- In3PtSc4 in P4/mmm, tetragonal, (110) face, 6.8 Å thick film: DFT (r2SCAN) (remark: doubtful) DOS within ~0.2 eV of E_F 0.759 states/eV per atom